Simulation summary

As1 C1 Nb1 Ti1 (P-3m1), (11-20) face, 6.5 Å slab by HSE06 → calculated band gap 0.00 eV
Cu3PS4 (copper thiophosphate) (P-43m), neutral S_i center, 32 atoms per supercell by BEEF-vdW → density of states within about 0.4 eV of the Fermi level 0.389 states/eV per atom
Ti4Ag3Au3 intermetallic (Cmmm) by PBEsol → energy of formation -0.21 eV/atom
IrPt3Sb8 (iridium platinum antimonide) (R-3) by vdW-DF2 (remark: doubtful) → density of states within about 0.4 eV of the Fermi level 0.408 states/eV per atom
La2Sb (lanthanum antimonide) (P4/nmm), neutral V_La center (5-fold site), 24 atoms per supercell by HSE06 → density of states within about 0.4 eV of the Fermi level 0.814 states/eV per atom
Mo4 S5 Se2 Te1, neutral Te_Se center (site 2 of 2) in a sheet, 36 atoms per supercell by HISS (remark: doubtful) → ionization energy 5.76 eV
Cs2AgIrCl6 (Fm-3m), (110) surface, 7.1 Å film by HSE06 → ionization energy 6.38 eV
Na2 S1 Se1 Sr1 (C2/m) by PBEsol+D3(BJ) (remark: doubtful: it includes the strain energy of another functional's geometry) → energy of formation -1.65 eV/atom
Cu1 P1 Se1 (Pnma), (001) face, 5.4 Å slab by r2SCAN+SOC (remark: doubtful) → density of states within about 0.2 eV of the Fermi level 0.370 states/eV per atom
CsK3Au2Sb2 (cesium potassium gold antimonide) (Pm), neutral V_K center (site 2 of 3), pure-element reservoirs, 32-atom supercell by PBEsol → defect formation energy 1.26 eV
Sn3Ge6Si (Cm), Sb substituting for Sn (site 1 of 3), 1 in 9 by PBEsol → density of states within about 0.4 eV of the Fermi level 0.194 states/eV per atom
ordered Ga0.5Al0.5As (Pm), neutral V_Al center (site 3 of 3), pure-element reservoirs, 48-atom supercell by r2SCAN → defect formation energy 4.50 eV
Cd4HgSe2Te3 (R3m), (010) surface, 4.5 Å film by PBEsol+D3(BJ) → electron affinity 3.48 eV
rhombohedral Ba2BiSbO6, P_Bi center, 1 in every 4 substituted by r2SCAN+D3(BJ)-ATM → calculated widest gap near the Fermi level 1.665 eV, calculated gap between filled and empty levels 1.665 eV
FeAl6Ge2 (iron aluminum germanide) (P31m) by r2SCAN (remark: doubtful) → density of states within about 0.4 eV of the Fermi level 0.284 states/eV per atom
Ti4RhCo intermetallic (P4/mmm) by SevenNet-l3i5 (machine-learned potential) (remark: without LO-TO splitting) → top optical phonon 274 cm-1
CrNi5 intermetallic (P-62m), (10-10) face, 3.7 Å slab by PBEsol → density of states within about 0.2 eV of the Fermi level 1.503 states/eV per atom, spin polarisation near the Fermi level -14.23 %, largest spin moment on one atom 1.625 μB
Sr6RhGa2 intermetallic (P-62m) by r2SCAN → density of states within about 0.2 eV of the Fermi level 0.572 states/eV per atom
ThNiAl intermetallic (P31m), Pb_Al center, 1 in every 9 substituted by r2SCAN-L (remark: doubtful: it includes the strain energy of another functional's geometry) → substitution energy 0.84 eV
F1 H2 K2 Rb1 (I4/mmm), (110) face, 11.2 Å slab by PBEsol → electron affinity 0.67 eV
C2 Hf3 N5 Nb4 (Cm) by r2SCAN → density of states within about 0.4 eV of the Fermi level 0.318 states/eV per atom
ordered Ga0.6Al0.4P (Imm2) by PET-MAD-S 1.6+D3(BJ) (machine-learned potential) → volume 20.1 Å³/atom
Al1 Ge1 P1 Sr2 (P21/m) by AM05 (remark: doubtful: it includes the strain energy of another functional's geometry) → energy of formation -0.68 eV/atom
Cl1 H2 K3 (P-3m1) by HISS → elastic constant C44 11.98 GPa, Poisson's ratio (Hill average) 0.226, longitudinal speed of sound in a polycrystal 4.148 km/s, transverse speed of sound in a polycrystal 2.469 km/s, elastic Debye temperature 275.8 K
Sc7NiCl12 (R-3), Zr substituting for Sc (next to 6 Cl), 1 in 14 by r2SCAN+rVV10 → net spin moment of the cell 3 μB, largest spin moment on one atom 1.137 μB
Z-phase TaCrN, (100) face, 6.0 Å slab by PBEsol → work function 4.26 eV
Mg2Al2Se5 (magnesium aluminum selenide) (P-3m1), isolated sheet, 2 ML by PBEsol → electron affinity 3.50 eV
Rh5GaS8 (F222), neutral Ga-on-Rh antisite (6-fold site), 28-atom cell by SCAN+rVV10 → density of states within about 0.4 eV of the Fermi level 0.398 states/eV per atom
TiTaCu (P4/nmm) by OFR2 (remark: doubtful: it includes the strain energy of another functional's geometry) → energy of formation -0.07 eV/atom
Ge2 Si1 (P-3m1), neutral V_Ge center (next to 3 Ge and 1 Si), germanium-rich, 24 atoms/cell by HSE06 (remark: doubtful: it includes the strain energy of another functional's geometry) → defect formation energy 3.05 eV
Mg2Y3 intermetallic (P4/mmm) by r2SCAN → lattice constant a 3.762 Å, lattice constant c 20.48 Å, density 3.612 g/cm³, mean distance to the nearest neighbour 3.328 Å, shortest distance between two atoms 3.291 Å
ordered Ta0.5Nb0.5Mo (Cmm2), (010) face, 6.9 Å slab by HSE06 → calculated band gap 0.00 eV